Calculated properties

Compound; Space group; Case; Method; Result
orthorhombic KHgCl₃; Pnma; -; the Bethe-Salpeter equation (on r²SCAN's bands); "BSE-calculated electron–hole binding energy of the lowest-lying spin-singlet exciton 1.240 eV; exciton singlet–triplet splitting 563.5 meV; f_osc (first bright exciton, optimal polarization) 1.2 per nm³; first bright exciton's total oscillator strength 0.39 per nm³; energy spacing from the lowest singlet exciton (S_1) to the first nondark one 14 meV; energy offset ΔE of the lowest optically bright exciton from the lowest singlet state 14 meV"
AsPO5; P212121; -; the Bethe-Salpeter equation (on r²SCAN's bands); "BSE-calculated electron–hole binding energy of the lowest-lying spin-singlet exciton 0.940 eV; exciton singlet–triplet splitting 269.9 meV; energy spacing from the lowest singlet exciton (S_1) to the first nondark one 13 meV; energy offset ΔE of the lowest optically bright exciton from the lowest singlet state 600 meV"
rhombohedral In₆TeO₁₂; R3̄; -; the Bethe-Salpeter equation (on r²SCAN's bands); "BSE-calculated electron–hole binding energy of the lowest-lying spin-singlet exciton 0.178 eV; energy spacing from the lowest singlet exciton (S_1) to the first nondark one 0.000 meV"
orthorhombic CaBr₂·2H₂O; Pbcn; -; the Bethe-Salpeter equation (on r²SCAN's bands); "BSE-calculated electron–hole binding energy of the lowest-lying spin-singlet exciton 0.854 eV; energy spacing from the lowest singlet exciton (S_1) to the first nondark one 0.000 meV"
orthorhombic Sr₂SnO₄; Cmce; -; the Bethe-Salpeter equation (on r²SCAN's bands); "BSE-calculated electron–hole binding energy of the lowest-lying spin-singlet exciton 0.432 eV; exciton singlet–triplet splitting 90.1 meV; f_osc (first bright exciton, optimal polarization) 2.0 per nm³; first bright exciton's total oscillator strength 0.66 per nm³; energy spacing from the lowest singlet exciton (S_1) to the first nondark one 165 meV; energy offset ΔE of the lowest optically bright exciton from the lowest singlet state 165 meV"
trigonal Ba₃ZnNb₂O₉; P3̄m1; -; the Bethe-Salpeter equation (on r²SCAN's bands); "BSE-calculated electron–hole binding energy of the lowest-lying spin-singlet exciton 0.804 eV; energy offset ΔE of the lowest optically bright exciton from the lowest singlet state 121 meV; energy spacing from the lowest singlet exciton (S_1) to the first nondark one 121 meV; first bright exciton's total oscillator strength 0.28 per nm³; f_osc (first bright exciton, optimal polarization) 0.4 per nm³; exciton singlet–triplet splitting 225.8 meV"
PrInO3; Pnma; -; the Bethe-Salpeter equation (on r²SCAN's bands); "BSE-calculated electron–hole binding energy of the lowest-lying spin-singlet exciton 0.239 eV; exciton singlet–triplet splitting 23.1 meV; energy spacing from the lowest singlet exciton (S_1) to the first nondark one 239 meV"
TmCoO3; Pnma; -; the Bethe-Salpeter equation (on r²SCAN's bands); "BSE-calculated electron–hole binding energy of the lowest-lying spin-singlet exciton 0.662 eV; exciton singlet–triplet splitting 510.6 meV; energy spacing from the lowest singlet exciton (S_1) to the first nondark one 587 meV"
C4N4Te; P212121; -; the Bethe-Salpeter equation (on r²SCAN's bands); "BSE-calculated electron–hole binding energy of the lowest-lying spin-singlet exciton 1.010 eV; energy offset ΔE of the lowest optically bright exciton from the lowest singlet state 347 meV; energy spacing from the lowest singlet exciton (S_1) to the first nondark one 47 meV; first bright exciton's total oscillator strength 0.36 per nm³; f_osc (first bright exciton, optimal polarization) 1.1 per nm³; exciton singlet–triplet splitting 969.1 meV"
cubic YSc₃O₆; Ia3̄; gap: G0W0; the Bethe-Salpeter equation (on r²SCAN's bands); "BSE-calculated electron–hole binding energy of the lowest-lying spin-singlet exciton 0.577 eV; energy spacing from the lowest singlet exciton (S_1) to the first nondark one 201 meV; exciton singlet–triplet splitting 29.3 meV"
monoclinic CaGe₄O₉; C2; -; the Bethe-Salpeter equation (on r²SCAN's bands); "BSE-calculated electron–hole binding energy of the lowest-lying spin-singlet exciton 0.490 eV; f_osc (first bright exciton, optimal polarization) 1.8 per nm³; first bright exciton's total oscillator strength 0.60 per nm³; energy spacing from the lowest singlet exciton (S_1) to the first nondark one 0.000 meV; energy offset ΔE of the lowest optically bright exciton from the lowest singlet state 0.000 meV"
BaZrO3; Imma; -; the Bethe-Salpeter equation (on r²SCAN's bands); "BSE-calculated electron–hole binding energy of the lowest-lying spin-singlet exciton 0.462 eV; exciton singlet–triplet splitting 33.8 meV; f_osc (first bright exciton, optimal polarization) 1.89 per nm³; first bright exciton's total oscillator strength 0.63 per nm³; energy spacing from the lowest singlet exciton (S_1) to the first nondark one 305 meV; energy offset ΔE of the lowest optically bright exciton from the lowest singlet state 324 meV"